Calculated properties

Q: What does transition-state theory on rev-vdW-DF2//r2SCAN+rVV10 (no better than guessing on published processes) give for the initial uptake of (ethylcyclopentadienyl)(pyrrolyl)ruthenium after the inhibitor bis(dimethylamino)dimethylsilane (100 Pa; a layer with a one-molecule gap in each cell wherever it stays) on bare Ru(0001) versus amorphous SiO2 with 4.1 OH per nm² (precursor at 10 Pa) (remark: this method missed its lab check on sticking probabilities; first steps on ideal surfaces, not a film's selectivity; one patch of a glass that a learned potential made; the limits are for a further step that takes 1 s or no time; the slab has a lower form; this approach missed its lab check on selectivity; uptake on Ru(0001) is rough; uptake on SiO2 is rough)?
A: The lower limit of log_10[R_uptake(Ru(0001))/R_uptake(SiO2)] at 150 °C is 8.6 and the orders of magnitude by which uptake on Ru(0001) is faster than on SiO2 at 150 °C, upper limit is 13.7.